First-principles data

When monoclinic Al3As7Ga4InSb (Pm, No. 6) is calculated with PBEsol, the mixing enthalpy with respect to Pm InGa4Al3As8 and Pm InGa4Al3Sb8 is 20.21 meV/atom.